Task: estimate the DFT (r2SCAN) result for the (10-12) surface plane of Zr2AlScN2 (No. 194).
Answer: work function Φ 3.4 eV

Q: What does HSEsol give for Cu23BiNaAs7S32 (No. 111)?
A: The E_form is -0.3 eV per atom.

Task: estimate the hybrid DFT (HSE06) result for SrGeTe2 (No. 166).
Answer: theoretical direct band gap 2.16 eV

Q: What does DFT (r2SCAN) give for the (010) surface plane of ZnHf2N (No. 63)?
A: The surface energy γ is 1.7 J m-2.